DFT results

[a search for hops corrected in HSE06 (with a learned potential, which alone relaxed some or all structures)] CsVTeO6 in Ima2, ion: Cu, by: interstitial, directions: 1: migration barrier for interstitial Cu along the easiest path, by HSE06 = 0.29 eV
[HSE06 (on a learned potential's structures, which DFT didn't relax again where its forces were small, with any size correction from that potential's own relaxations, and in HSE06's lattice)] α-gallium oxide, ion: Cu, by: interstitial, directions: 1: migration barrier for interstitial Cu along the easiest path, by HSE06 = 1.40 eV